* CO2 (Pbcn), at 1 GPa: HSE06+D3 average electron effective mass 0.71 m₀
* Pb4Sn4SeTe7 (R3m), at 6 GPa: DFT (r2SCAN) volume change -10.08 %
* Mg5HgS4Se2 (P3m1), -3% biaxial strain in the (11-20) plane: hybrid DFT (HSE06) calculated bandgap 2.2 eV
* BaMoPO6 (P-31c): DFT (r2SCAN) average electron effective mass 1.34 m₀
* Sn₂Si₅C (I-4), ε_biax = +1.2% in the (001) plane: GFN1-xTB (tight binding) cell volume per atom 20 Å³ per atom
* Mn2CoInN (P4/mmm), -1% biaxial strain in the (001) plane: DFT (r2SCAN) (remark: doubtful: the result may owe much to the strain of another method's geometry) DOS near EF (about ±0.2 eV) 0.849 states/eV per atom, spin polarization near the Fermi level -44.17 %, largest local spin magnetic moment μ_spin 2.825 μ_B
* Ca₂HfNbSe₆ (P4/mmm): MACE-MPA-0 (machine-learned potential) (remark: without LO-TO splitting) maximum zone-center phonon frequency (no LO-TO splitting) 253 1/cm
* Si₃C₄ (C2/m), [100], [010] shear strain component = +1.5%: DFT (r2SCAN) harmonic mean of the directional hole effective masses 0.432 m₀, strain energy 1.435 meV/atom, shear stress 3.075 GPa
* InGaAlSb₃ (Pm): MVS DOS near EF (about ±0.4 eV) 0.401 states/eV per atom
* Mo₂Mn (I4/mmm), with the lattice vectors of Nb₂Mn: DFT (r2SCAN) net magnetic moment μ 0.9 Bohr magnetons per atom
* HfO2 (Pmn21), +3.38% shear strain between [100] and [010]: MVS (remark: doubtful) harmonic mean of the directional hole effective masses 3.020 m₀
* Pt4CuAl5 (P4/mmm): MGGAC refractive index at a wavelength of 193 nm 1.896, optical constant k at λ = 193 nm 1.680
* monoclinic tantalum ditelluride (C2/m), at 4.5 GPa: r2SCAN+D3(BJ) DOS near EF (about ±0.2 eV) 0.332 states/eV per atom
* URhGa₅ (P4/mmm), +2.4% axial strain in the [100] direction: MACE-MPA-0 (machine-learned potential) cell volume per atom 19 Å³ per atom
* Ca₃RhCu (P2₁/m), ε_biax = +1.6% in the (100) plane: DFT (PBEsol) (remark: doubtful) DOS near EF (about ±0.2 eV) 0.364 states/eV per atom
* Ag₂ZnSiSe₂Te₂ (C2), +2% axial strain in the [100] direction: PET-MAD-S 1.6 (machine-learned potential) strain energy 1.468 meV/atom, σ (uniaxial, tension positive) 0.892 GPa
* Ga₅AlN₂Sb₄ (P3m1), with the lattice vectors of Ga₅AlN₂As₄: DFT (r2SCAN) avg. NN distance rNN 2.218 Å, ⟨dNN⟩ (Sb site, 4-fold coordination) 2.434 Å
* NbCoCu₄ (F-43m), ε_biax = +1.5% in the (001) plane: r2SCAN+rVV10 calculated bandgap 0.0 eV
* Na2CdZnF6 (Fm-3m): HLE16 average ε∞ 1.774, mean long-wavelength refractive index 1.332, refractive index difference ne − no 0.000
* CuGaSiTe4 (I-4), on the lattice of CuInSiTe4: DFT (PBEsol) calculated bandgap 1.0 eV
* SrGeH₆ (Fm-3m): SCAN (remark: doubtful) harmonic mean of the directional hole effective masses 0.906 m₀
* MoCuO₄ (Cmmm): PBEsol+SOC DOS near EF (about ±0.2 eV) 0.334 states/eV per atom, largest local spin magnetic moment μ_spin 0.198 μ_B, max. abs. orbital moment on a single atom 0.013 μ_B
* Nb3Al (P4/mmm), +3% shear strain between [110] and [001]: DFT (PBEsol) calculated bandgap 0.0 eV [measured: unstrained Nb3Al (phase not stated): band gap = 0 eV (a metal, no gap)]
* Ba2Mg2Sb3 (C2/m), +1% uniaxial strain along [001], other dimensions held: DFT (PBEsol) (remark: doubtful: the gap is so narrow that the bands may be inverted) harmonic mean of the directional hole effective masses 0.384 m₀